Calculated properties

1. gaseous SiEtCl, name: chloro(ethyl)silicon: CCSD(T)//ωB97X-D3(BJ) (remark: not checked against measurements) vertical ionization energy 8.86 eV, adiabatic ionization energy 8.44 eV, vertical electron affinity 0.68 eV, anion vertical detachment energy 1.07 eV
2. Ru(0001) (clean surface), ordered monolayer of the phosphonic acid C12H27O3P (R-PO(OH)2 → RPO3* + H2, R = dodecyl), 3.97 × 10¹⁴ molecules/cm², 1 per cell: r2SCAN+rVV10 on rev-vdW-DF2 geometries (remark: this kind of calculation missed its lab check; such changes were mostly too negative) change in work function on coating -1.04 eV
3. gas-phase reaction MoOF3 → MoF3 + O: a collision-limit estimate on CCSD(T)//PBE0-D3(BJ) with Lindemann falloff (remark: not checked against measurements) log10 of an upper bound on the rate constant in s⁻¹ (300 °C, in 100 Pa of N2) -36.2
4. reaction Si2H6* → 2 SiH3* on Si-terminated C54-TiSi2(111) precovered with 4.4 CH3CH(CH3)O per nm², slab area 1.36 × 10⁻¹⁴ cm² per cell: r2SCAN+rVV10//rev-vdW-DF2 (remark: the same calculation in rev-vdW-DF2 missed its lab check on clean surfaces' barriers; the surface itself rearranges; an adsorbed state may be short-lived; the layer has a lower arrangement that the search missed; counts from the reactant's rearranged layer; the top may be too high, as its layer is in a higher form than the reactant's; the search may have missed a lower arrangement of the layer; only an estimate, as no saddle converged) reverse activation barrier from the separately adsorbed products 0.50 eV
5. bare Cu(110) versus amorphous SiO2 with 4.1 OH per nm², initial uptake of HfCl4 with no inhibitor, precursor at 10 Pa: transition-state theory on rev-vdW-DF2//r2SCAN+rVV10 (no better than guessing on published processes) (remark: this method missed its lab check on sticking probabilities; first steps on ideal surfaces, not a film's selectivity; one patch of a glass that a learned potential made; the slab has a lower form; this approach missed its lab check on selectivity; uptake on Cu(110) may be too high) log10 of the uptake rate on Cu(110) over that on SiO2 (150 °C) 0.1
6. gas-phase dissociation WMe → W + CH3: B2GP-PLYP-D3(BJ)//ωB97X-D3(BJ) (remark: not checked against measurements; a ground state's spin is unsure) bond dissociation energy at 0 K 2.75 eV
7. gaseous ZnEt, name: ethylzinc: ωB97M-V//ωB97X-D3(BJ) change in the cation's energy on relaxing from the neutral's geometry -0.11 eV, change in the anion's energy on relaxing from the neutral's geometry -0.03 eV
8. 3R-moly disulfide (R3m), Taᵢ: G0W0@r2SCAN + r2SCAN+rVV10 relaxation energies (remark: a lower state may be missing; spin-orbit coupling matters here, and is left out; less sure for a partly filled d or f shell; a charge may not be stable; not converged with the cell's size; not checked against measurements) transition level above valence band (+2/+1) 0.53 eV
9. zinc-blende SiGe (F4̄3m), Ni_Si, chemically ordered alloy, total spin moment of 1 μ_B in the +1 charge state and 2 μ_B in the 0 charge state: r2SCAN meta-GGA (remark: the same atoms are lower as another defect; the spin is unsure; the carrier changes its orbital on the way; from an extrapolated curve; such barriers missed their lab check, and real ones can be far lower) classical capture barrier from the configuration-coordinate curves (hole capture at charge 0) 0.01 eV
10. Nb- and N-doped o-Hf₀.₅Zr₀.₅O₂ (Pca2₁), Nb on 6.25% of cation sites and N on 3.12% of anion sites, fully relaxed, single Hf₁₅Zr₁₅Nb₂O₆₂N₂ SQS: DFT-LDA (remark: not checked against measurements) Hill bulk modulus 231 GPa, Hill shear modulus 114 GPa
11. Ti5Si3 (P63/mcm), Mo on Ti's site, the lowest of the inequivalent sites, rich limits set by the pure elements or spontaneous vacancies, ignoring other compounds: r2SCAN meta-GGA (remark: not checked against measurements) solution energy (Ti-rich, Mo from bulk Mo) 0.14 eV, solution energy (Si-rich, Mo from bulk Mo) -1.16 eV
12. reaction Ir(MeCp)(chd)* + O* → Ir(cyclo[C(CH2)CHCHCHCH])(chd)* + OH* on Ir(211), chd: 1,3-cyclohexadiene: harmonic transition-state theory on r2SCAN+rVV10//rev-vdW-DF2 (remark: the same calculation in rev-vdW-DF2 missed its lab check on barriers) log10 of the forward rate constant in s⁻¹ (200 °C, per site at unit coverages) -11.0, log10 of the forward rate constant in s⁻¹ (300 °C, per site at unit coverages) -6.9, log10 of the forward rate constant in s⁻¹ (400 °C, per site at unit coverages) -4.0
13. O_i point defect near the interface of a-HfO₂ on a-InGaZnO₄, on the a-InGaZnO₄ side, 1.4 Å from interface 1, bonds: 1 O at charge +2, 1 Ga and 3 Zn at charge -2: HSE06 hybrid DFT (remark: one site in one model; the defect moves or rebonds away from this site) net spin moment (charge state -2) 0.00 μB, length of the O atom's shortest bond, to Ga (charge state -2) 1.815 Å, intrinsic atomic orbital (IAO) charge of the O atom (charge state -2) -1.13 e
14. Σ21 (541)[-111] symmetric tilt grain boundary in bcc Nb: DFT (PBEsol) (remark: not checked against measurements; may depend on the cell's size) work of separation 3.97 J/m²
15. wurtzite gallium mononitride, Hᵢ-As_N pair, charge -1, Cs symmetry, local vibrational mode: the 3rd highest of 3: r2SCAN meta-GGA share of the mode's kinetic energy (on the defect's H) 0.93, angle of the motion from the c axis (for the defect's H) 19 degrees
16. Si₂ adsorbed on Ru/Si-terminated CsCl-type RuSi(110): rev-vdW-DF2 net Bader charge on the adsorbate 0.56 e, work function change on adsorption (one adsorbate per 0.97 nm²) -0.16 eV, highest harmonic wavenumber of the adsorbate 314 cm-1
17. w-AlN:La with La at 16.7% of cation sites, (0001) film, equibiaxial strain -1%, one SQS realization (Al₄₀La₈N₄₈), single polarization domain: r2SCAN+rVV10 clamped-ion piezoelectric constant e33 -0.69 C/m², internal-strain part of the piezoelectric constant e33 1.71 C/m², clamped-ion elastic constant C33 413 GPa
18. amorphous oxide with a metal composition of In:Ga:Zn = 3:1:2, O atom (of a hydroxyl; neighbours In at 2.27 Å (which has 6 O), In at 2.30 Å (5 O), In at 2.32 Å (6 O); H at 0.977 Å; 0.98 Å from the defect) at interstitial H (charge -1; as a hydroxyl; nearest metals In at 2.3 Å, In at 2.4 Å, In at 2.4 Å, In at 2.8 Å and In at 2.9 Å): HSE06 on r2SCAN geometries (remark: such values missed their lab check; a learned potential made the glass; it may ionize in a larger cell; metals trap two of the electrons, and in HSE06 such forms are almost never as stable as charge +1) quadrupole coupling C_Q of ¹⁷O -5.76 MHz, field-gradient asymmetry η 0.18
19. the reaction CH3C(CH3)NC(CH3)(O)O* → CH3C(CH3)N* + CH3C(O)O* on Cu(111): rev-vdW-DF2 N-C distance in the transition state (breaking bond) 1.94 Å, magnitude of the transition state's imaginary frequency (rigid slab) 272 cm-1, net Bader charge on the adsorbate in the transition state -1.09 e, zero-point correction to the forward barrier -0.04 eV
20. free-standing (001) slab of polar orthorhombic (Pca21) HfO₂ with 6 cation layers, polar axis [001], 2 HCl added to each side of the 26 Å² surface cell, positive and negative refer to the as-cut polarization: r2SCAN+rVV10 (remark: not checked against measurements; the film left that phase as it relaxed, and what it became depends on the search) mean cation Bader charge in cation layer 1 (counted from the polarization's positive face) 2.61 e, mean cation Bader charge in cation layer 2 (counted from the polarization's positive face) 2.65 e, mean cation Bader charge in cation layer 3 (counted from the polarization's positive face) 2.65 e, mean cation Bader charge in cation layer 4 (counted from the polarization's positive face) 2.65 e, mean cation Bader charge in cation layer 5 (counted from the polarization's positive face) 2.65 e, mean cation Bader charge in cation layer 6 (counted from the polarization's positive face) 2.61 e
21. reaction Al(CH3CH(CH2)CH3)(Cp)* → Al(CH3CH(CH2)CH3)* + (Cp)* on Al-terminated γ-TiAl(110): harmonic transition-state theory on optB88-vdW//rev-vdW-DF2 (remark: the same calculation in rev-vdW-DF2 missed its lab check on barriers; no saddle, as the path falls straight to the products) log10 of the forward rate constant in s⁻¹ (200 °C) 11.3, log10 of the forward rate constant in s⁻¹ (300 °C) 11.5, log10 of the forward rate constant in s⁻¹ (400 °C) 11.6, log10 of the backward rate constant in s⁻¹ (300 °C, per site at unit coverages) 8.6
22. amorphous Al2O3 with 7.2 OH per nm², reaction Mo(CO)6 → Mo(CO)5* + CO at a full inhibitor layer of ethanol (bound by EtOH + OH* → C2H5O* + H2O; 5.4 per nm²), 1.11 nm² cell: rev-vdW-DF2//r2SCAN+rVV10 (remark: not checked against measurements; a higher saddle may lie on the way; a surface atom is drawn up, over an unknown barrier; an unconfirmed saddle; one patch of a glass that a learned potential made; the slab has a lower form) transition-state energy (relative to the separated reactants) 2.43 eV, activation barrier (from the adsorbed state) 2.91 eV
23. otherwise H-terminated Si(001)-(2×1), reaction AsH3(g) → AsH2* + H* (dissociative adsorption) at the two atoms of one dimer (bare Si and bare Si), slab model with a 2.36 nm² lateral cell: HSE06-D3(BJ)//r2SCAN+rVV10 with a ωB97M-V cluster correction (remark: not checked against measurements) adsorption energy before reaction (negative if bound) -0.89 eV, reaction energy (from the separated reactants to the product) -2.71 eV
24. w-Al₀.₇₅Sc₀.₂₅N:Lu with Lu at 12.5% of cation sites, 0 GPa, one Al₃₀Sc₁₂Lu₆N₄₈ quasirandom supercell, spatially uniform +P to −P switching through P6_3/mmc: r2SCAN+rVV10 (remark: not checked against measurements) switching barrier 97.7 meV per formula unit, energy of the reversed state relative to the start, with the dopants left in place 7.9 meV per formula unit, spontaneous polarization (half the charge switched along c) 104.2 μC/cm²
25. layered hexagonal (held flat) Al0.75Sc0.25N with Hf on 18.8% of the cation sites and compensating vacancies on 6.25% of the cation sites, stress-free, one quasi-random Al24Sc12Hf9N48 cell: r2SCAN+rVV10 effective coordination number of N 4.1, mean bond length of N 2.024 Å
26. H₃O⁺-assisted Si–O bond cleavage by HF in the low-k organosilicate cluster model Si(CH₃)₂(OH)-OH in aqueous solution, direct reaction with 1 M pre-associated etchant without forming an adduct, 3 extra explicit solvent waters: ωB97M-V/C-PCM//B3LYP-D4 (remark: this method missed its lab check; the change with temperature is unreliable) log10 of the Eyring rate per bond in s⁻¹ (80 °C, 1 mol/L of preassociated etchant) 3.5
27. substitutional Pt at a top-layer Si site of Co/Si-terminated CoSi(100): BEEF-vdW on rescaled rev-vdW-DF2 geometries (remark: the same calculation in rev-vdW-DF2 missed its lab check on pure metals) segregation energy (from the like site 4.4 Å deep, negative if this site is favored) -0.96 eV
28. indium gallium zinc oxide (P2/m), Vac_Zn-Vac_Zn pair, Ga and Zn ordered in rows, charge -1, spin 1/2, about C1 symmetry, nucleus: Ga with 5 O at 1.88 to 2.06 Å, 2.89 Å from the atom with the most spin: HSE06 hybrid DFT quadrupole coupling eQVzz/h of ⁶⁹Ga 25.3 MHz, field-gradient asymmetry η 0.17, net spin on the atom (in its Voronoi cell) -0.001 electrons, net s spin on the atom (in its PAW sphere) -0.002 electrons, net p spin on the atom (in its PAW sphere) -0.003 electrons, net d spin on the atom (in its PAW sphere) 0.002 electrons
29. gas-phase dissociation RhCp(CO)(PMe3)⁺ → RhCp(CO)⁺ + PMe3: ωB97M-V//ωB97X-D3(BJ) (remark: not checked against measurements) dissociation energy at 0 K 2.92 eV
30. fragmentation of gaseous TaCl₂Br₂⁺ to TaCl₂Br⁺ and a neutral Br atom: ωB97M-V//ωB97X-D3(BJ) (remark: not checked against measurements) dissociation energy at 0 K 4.00 eV
31. CH₃CH(CH₃)OH/TiN(100) with mixed N/Ti termination: r2SCAN+rVV10//rev-vdW-DF2 (remark: the same calculation in rev-vdW-DF2 missed its lab check on binding energies) harmonic free energy of adsorption at 10 Pa (200 °C) 0.32 eV, harmonic free energy of adsorption at 10 Pa (300 °C) 0.57 eV, harmonic free energy of adsorption at 10 Pa (400 °C) 0.81 eV
32. an adlayer of CHC on Si-terminated hexagonal MoSi2(10-11), 1.07 nm² cell: optB88-vdW//rev-vdW-DF2 (remark: not checked against measurements; lies above a mixture of thinner and denser layers in rev-vdW-DF2) mean formation energy per adsorbate (5.6 per nm², against CH4(g) and H2(g)) 2.92 eV